crystal, symmetry, method, average spin moment m_s per Cr site including the moments it induces [Bohr magnetons]
Cr2Mg3O8, C222_1, r2SCAN+U, 1